DFT results

Calculations on Cu12GaGe3 (Fmm2) with GGA-PBEsol yield an atomic volume of 12.3 Å^3/atom.
Calculations on Cr3Si-type Nb3Rh with r²SCAN yield a N(E) within ~0.4 eV of E_F of 0.818 states/eV per atom.
Calculations on CsPdBr3(110) (C2/c) (film thickness 19.0 Å) with HSE yield an ionisation energy of 6.12 eV.
With r²SCAN, we obtain for a (010) film of Hf2ZnSi (about 9 Å thick (on the ordered crystal's own axes), with Ga for the outermost Zn) a N(E) within ~0.2 eV of E_F of 0.598 states/eV per atom.